DFT results

We ran rev-vdW-DF2 on FeGaCl$_{6}$ (R3, rhombohedral) (remark: doubtful: the run may have ended in a false, metastable or unconverged electronic or spin state) and found that its net spin moment is 0.1 μB per atom.

We ran PBEsol on a (001) slab of Ti$_{3}$CuAl$_{2}$ (P2/m, monoclinic) (6.8 Å thick) and found that its net spin moment is 0.0 μB per atom.

When MnS2 (Pa-3) is calculated with r2SCAN, the net spin moment is 0.3 μB per atom.

We ran PBEsol on a (11$\bar{2}$0) slab of CrMnTe$_{2}$ (P$\bar{3}$m1, trigonal) (8.2 Å thick) and found that its net spin moment is 1.9 μB per atom.

We ran PBEsol on CaRuO$_{3}$ (Pnma, orthorhombic) and found that its net spin moment is 0.2 μB per atom.

When a (0001) slab of Fe$_{3}$Co$_{2}$ (R$\bar{3}$m, rhombohedral) (12.3 Å thick) is calculated with PBE, the net spin moment is 2.3 μB per atom.

We ran PBEsol on a (101) slab of L10-ordered MnGa (8.7 Å thick) and found that its net spin moment is 1.4 μB per atom.

When Ti$_{4}$CrWN$_{6}$ (C2/m, monoclinic) is calculated with TPSS, the net spin moment is 0.2 μB per atom.

We ran PBEsol on NiCu (P$\bar{6}$m2, hexagonal) (remark: doubtful) and found that its net spin moment is 0.1 μB per atom.

When a (001) slab of CoFe (Imma, orthorhombic) (16.1 Å thick) is calculated with PBE, the net spin moment is 2.3 μB per atom.

When an isolated sheet of SnTaVS$_{6}$ (P312, trigonal) (2-layer slab) is calculated with LDA, the net spin moment is 0.1 μB per atom.

We ran AM05 on CoCu$_{3}$ (Pm$\bar{3}$m, cubic) and found that its net spin moment is 0.3 μB per atom.

When a (010) film of WZrSi2 (about 10 Å thick (on the ordered crystal's own axes), with V for the outermost Zr) is calculated with PBE, the net spin moment is 0.2 μB per atom.

When the (001) surface of NiCr2Te4 (C2/m) (17.9 Å film) is calculated with PBE, the net spin moment is 0.8 μB per atom.

We ran PBE on a (110) slab of Fe$_{2}$PtNi (Pmmm, orthorhombic) (6.4 Å thick) and found that its net spin moment is 1.7 μB per atom.

We ran PBEsol on a (110) slab of FeCo$_{3}$ (Pmmm, orthorhombic) (6.0 Å thick) and found that its net spin moment is 1.9 μB per atom.

We ran LDA on NiCoAl (F-43m) and found that its net spin moment is 0.4 μB per atom.

We ran PBEsol on a (110) slab of CrTi$_{3}$ZrN$_{5}$ (I4mm, tetragonal) (8.6 Å thick) and found that its net spin moment is 0.3 μB per atom.

When a (11$\bar{2}$0) slab of CdMnTe$_{2}$ (P$\bar{3}$m1, trigonal) (6.2 Å thick) is calculated with PBEsol, the net spin moment is 1.2 μB per atom.

When the (001) surface of V4GaS8 (F-43m) (4.9 Å film) is calculated with PBE, the net spin moment is 0.2 μB per atom.

We ran PBEsol on a (110) slab of CrVO$_{4}$-III (13.8 Å thick) and found that its net spin moment is 0.5 μB per atom.

When MnFeTi$_{4}$O$_{8}$ (F$\bar{4}$3m, cubic) is calculated with LAK (remark: doubtful), the net spin moment is 0.4 μB per atom.

We ran r2SCAN+rVV10 on a sheet of CrTaTe4 (Pmn21) (2 layers) and found that its net spin moment is 0.5 μB per atom.

We ran PBEsol on a (0001) slab of hcp Co (P6$_{3}$/mmc, hexagonal) (11.9 Å thick) and found that its net spin moment is 1.6 μB per atom.